formula; space group; method; wavenumber of the lowest-lying optical phonon at the Brillouin zone centre (negative if imaginary) [1/cm]
Ti4N5; I4/m; PET-OMat-S (machine-learned potential); 101.1